| formula | space group | method | remark | calculated band gap [eV] |
|---|---|---|---|---|
| TlK$_3$F$_4$ | Amm2, No. 38 | hybrid DFT (HSE06) | - | 4.7 |
| ScSrPO | Pmc2$_1$, No. 26 | hybrid DFT (HSE06) | - | 2.2 |
| Ba$_2$KTeO$_6$ | P2$_1$/c, No. 14 | hybrid DFT (HSE06) | - | 0.7 |
| RbGeIO$_6$ | P312, No. 149 | DFT (r2SCAN) | - | 3.5 |
| AlV$_4$SiC$_2$ | P$\bar{6}$m2, No. 187 | DFT (r2SCAN) | - | 0.0 |
| DyH3 | P-3c1 | GW (G0W0@HSE06) | 4f levels left out | 1.1 |
| KPuBr6 | R-3 | hybrid DFT (HSE06) | - | 1.5 |
| SnBa$_2$GeN | P2$_1$/m, No. 11 | hybrid DFT (HSE06) | - | 0.0 |
| Fe$_4$TiZr | P$\bar{3}$m1, No. 164 | hybrid DFT (HSE06) | - | 0.0 |
| NaCs$_3$Si$_4$ | Cmcm, No. 63 | DFT (r2SCAN) | - | 1.6 |
| GaIr$_2$Mg$_3$ | Fd$\bar{3}$m, No. 227 | DFT (r2SCAN) | - | 0.0 |
| SnGaInO$_5$ | P2/m, No. 10 | hybrid DFT (HSE06) | - | 3.3 |
| In$_3$Y$_2$Ge$_3$ | Pmmm, No. 47 | DFT (r2SCAN) | - | 0.0 |
| CdSO4·H2O | P21/c, no. 14 | hybrid DFT (HSE06) | - | 5.6 |
| ULiBr$_5$ | C2/c, No. 15 | hybrid DFT (HSE06) | - | 3.1 |
| V$_4$Cu$_3$Se$_8$ | Cm, No. 8 | hybrid DFT (HSE06) | - | 0.0 |